First-principles data

crystal, symmetry, case, functional, electronic density of states near the Fermi level (within about 0.2 eV) [states/eV per atom]
AuVNb2(110) slab, P4/mmm, 6.8 Å slab, DFT (r2SCAN), 0.822